Task: estimate the r²SCAN result for SiAs2Se5 in P-1, #2.
Answer: calculated minimum direct energy gap 1.93 eV